formula & space group & system & method & result \\
\hline
La4YIn5 & P4/mmm & - & r2SCAN+SOC & DOS within ~0.2 eV of E_F 0.497 states/eV per atom \\
TiIr2In & P4/mmm & (110) facet, d_slab = 4.2 Å & GGA-PBEsol & DOS within ~0.2 eV of E_F 0.846 states/eV per atom \\
AgInSn2 & P4/mmm & - & GGA-PBEsol & DOS within ~0.2 eV of E_F 0.392 states/eV per atom; average Fermi velocity 9.559 10⁵ m/s \\
NbWMo2 & Immm & (100) facet, d_slab = 7.9 Å & optB88-vdW & DOS within ~0.2 eV of E_F 0.948 states/eV per atom \\
ScZrNi2 & Fm-3m & - & optB86b-vdW & DOS within ~0.2 eV of E_F 0.905 states/eV per atom; average Fermi velocity 3.697 10⁵ m/s \\
Ni4ZnAl3 & P4/mmm & (110) facet, d_slab = 8.1 Å & SG4 & DOS within ~0.2 eV of E_F 0.544 states/eV per atom \\
MgIrGe & P4/nmm & - & DFT-LDA & DOS within ~0.2 eV of E_F 0.412 states/eV per atom \\
Ti3Cu2Al4 & C2/m & (001) facet, d_slab = 20.3 Å & r2SCAN meta-GGA & DOS within ~0.2 eV of E_F 0.549 states/eV per atom \\